Simulation summary

Calculations on Al7As6Ga2P3 (Cm) with r2SCAN meta-GGA (remark: doubtful) yield an electron effective mass of 0.33 m_e. Calculations on a sheet of HfSn2S5Se (Cm) (1 layer) with r²SCAN+D3(BJ) yield an electron effective mass of 0.59 m_e.